Task: estimate the GGA-PBEsol result for monoclinic Bi₃Sc₅SbTe [#8].
Answer: calculated energy band gap 0.00 eV

Task: estimate the PET-MAD-S 1.6 (machine-learned potential) result for the (10-10) rhombohedral BiBaO₃ surface [#148] (film thickness 3.6 Å).
Answer: γ_surf 0.77 J/m²

Task: estimate the r²SCAN result for a neutral In antisite on the Sc site (In_Sc) (site 3 of 3) in tetragonal Sc₅ZrIn₄ intermetallic [#123] (supercell of 40 atoms).
Answer: mean radial shift ⟨Δr⟩ of the defect's first neighbours (negative if inward) -0.013 Å and maximum host-atom displacement 0.206 Å

Task: estimate the GGA-PBEsol result for monoclinic HgZn₃Cd₆Se₂Te₈ [#6].
Answer: crystallographic density Dx 6.024 g/cm³, nearest-neighbor distance averaged over all atoms 2.683 Å, length of lattice vector a 7.684 Å, lattice parameter b 4.448 Å, lattice constant c 18.32 Å and conventional unit cell angle β 98.01 degrees

Task: estimate the MACE-MPA-0 (machine-learned potential) result for a neutral N vacancy defect (Vac_N) (6-fold site) in rhombohedral zirconium titanium niobium nitride Zr₃TiNb₃N₈ [#166] (30-atom supercell, referenced to the pure elements).
Answer: E_form 2.32 eV

Task: estimate the r²SCAN result for In-site Hg (Hg_In) in trigonal scandium indium aluminum nitride Sc₄InAlN₆ [#156] (1 out of 4).
Answer: substitution energy E_sub 3.88 eV

Q: What does BEEF-vdW give for Se-site Sb (Sb_Se) (next to 2 Hg and 2 Zn) in orthorhombic cadmium mercury zinc selenide CdHg₂Zn₂Se₅ [#22] (1 out of 15) (remark: doubtful: it includes the strain energy of another functional's geometry)?
A: The substitution energy E_sub is 1.67 eV.

Task: estimate the r²SCAN+SOC result for the (100) facet of orthorhombic LaPtGa₂Al intermetallic [#44] (film thickness 17.0 Å).
Answer: near-Fermi-level density of states (DOS, window half-width ≈ 0.2 eV) 0.531 states/eV per atom

Q: What does LDA give for monoclinic lead tin mercury telluride Pb₃Sn₂HgTe₆ [#6]?
A: The near-Fermi-level density of states (DOS, window half-width ≈ 0.4 eV) is 0.196 states/eV per atom.

Q: What does GGA-PBEsol give for Sn-site Bi (Bi_Sn) (next to 6 Pd and 3 Pt) in hexagonal PdPtSn intermetallic [#189] (1 out of 9)?
A: The substitution energy E_sub is 1.06 eV.

Q: What does PET-OMAD-S (machine-learned potential) give for monoclinic La₆SbAs₅ [#12]?
A: The Voigt–Reuss–Hill shear modulus is 21.17 GPa, the Young's modulus E in the Hill approximation is 57.03 GPa, the frequency of the highest optical mode at Γ in the computed cell is 159.6 cm⁻¹, the Poisson's ratio (Voigt–Reuss–Hill average) is 0.347, the longitudinal sound speed in the polycrystalline material is 3.825 km/s and the transverse sound velocity vt of the polycrystalline aggregate is 1.853 km/s.

Q: What does SevenNet-l3i5 (machine-learned potential) give for tetragonal scandium ruthenium silicide Sc₄Ru₃Si [#123]?
A: The min. optical phonon freq. at Γ (imag. as negative) is 53.55 cm⁻¹.

Task: estimate the MACE-MPA-0 (machine-learned potential) result for tetragonal CoAgAl intermetallic [#107].
Answer: elastic tensor component C44 67.44 GPa, Poisson's ratio (Voigt–Reuss–Hill average) 0.312, longitudinal sound speed in the polycrystalline material 4.949 km/s, transverse sound velocity vt of the polycrystalline aggregate 2.588 km/s and θD from elastic constants 357.3 K

Task: estimate the r²SCAN+rVV10 result for the (11-20) trigonal PbRaTeO₆ surface [#149] (film thickness 8.3 Å) (remark: doubtful: the cell isn't fully relaxed).
Answer: γ_surf 1.10 J/m²

Q: What does HSE give for Hf2TaNbGe2 [Immm] (remark: doubtful: it includes the strain energy of another functional's geometry)?
A: The formation energy from the elements is -0.71 eV atom⁻¹.

Q: What does LDA give for a neutral Se vacancy defect (Vac_Se) (site 4 of 4) in orthorhombic tantalum niobium molybdenum selenide Ta₂NbMoSe₈ [#44] (supercell of 24 atoms)?
A: The near-Fermi-level density of states (DOS, window half-width ≈ 0.4 eV) is 0.518 states/eV per atom.

Q: What does r²SCAN give for the (100) orthorhombic yttrium germanide YGe₃ surface [#63] (film thickness 10.0 Å)?
A: The near-Fermi-level density of states (DOS, window half-width ≈ 0.2 eV) is 0.587 states/eV per atom.

Task: estimate the PET-OMat-S (machine-learned potential) result for the (100) facet of monoclinic Sc₅Fe intermetallic [#12] (film thickness 5.1 Å).
Answer: γ_surf 0.82 J/m²

Task: estimate the HISS result for rhombohedral gallium tin iodide Ga₂SnI₆ [#146].
Answer: calculated minimum direct band gap 2.959 eV and hole effective mass (harmonic mean over directions) 1.060 m0

Q: What does r²SCAN give for tetragonal Ti₂Co₅Cu intermetallic [#139] (remark: doubtful)?
A: The atomic volume is 11.6 A^3/atom.

Task: estimate the HSE result for the (100) orthorhombic KCO₂H surface [#63] (film thickness 11.7 Å).
Answer: distance between the top and bottom atomic planes of the slab 10.89 Å and minimum interatomic distance 1.107 Å

Q: What does SevenNet-l3i5 (machine-learned potential) give for a neutral P antisite on the As site (P_As) (site 1 of 2) in orthorhombic Ga₇PAs₂Sb₄ [#44] (28-atom supercell, referenced to the pure elements)?
A: The E_form is -0.06 eV.

Q: What does r²SCAN give for tetragonal YPd₂Zn₄ intermetallic [#136]?
A: The atomic volume is 16.6 A^3/atom.

Task: estimate the HSE result for the (001) monoclinic indium zirconium chloride In₂ZrCl₆ surface [#12] (film thickness 17.2 Å).
Answer: ionisation energy 7.17 eV